DFT results

[PET-OMAD-S (machine-learned potential)] monoclinic GaTeS (P2₁/c, no. 14): arithmetic mean of the Voigt and Reuss shear moduli = 21.62 GPa, VRH-averaged elastic modulus E = 55.34 GPa, νH = 0.280, longitudinal wave speed cL in a polycrystal = 3.626 km/s, polycrystalline transverse sound velocity = 2.005 km/s, elastic-constant Debye temperature TD = 231.8 K
[DFT (PBEsol)] half-Heusler TiNiSn (F-43m): arithmetic mean of the Voigt and Reuss shear moduli = 73.94 GPa, VRH-averaged elastic modulus E = 188.2 GPa, C11 = 244.2 GPa, C12 = 85.17 GPa, C44 = 70.43 GPa [measured: shear modulus 67.5 GPa (half-Heusler, isotropic polycrystal, printed as c44, RUS), Young's modulus 171.6 GPa (half-Heusler, polycrystal, hot-pressed, RUS)]
[vdW-DF-cx] Cs2LiInCl6 (Fm-3m): arithmetic mean of the Voigt and Reuss shear moduli = 16.12 GPa, VRH-averaged elastic modulus E = 39.99 GPa, C11 = 45.50 GPa, C12 = 15.76 GPa, C44 = 17.01 GPa
[SevenNet-l3i5 (machine-learned potential)] tetragonal Pd₇Cu (I4/mmm, no. 139): arithmetic mean of the Voigt and Reuss shear moduli = 50.26 GPa, VRH-averaged elastic modulus E = 136.3 GPa, C11 = 190.9 GPa, C12 = 142.3 GPa, C13 = 141.4 GPa, C33 = 189.8 GPa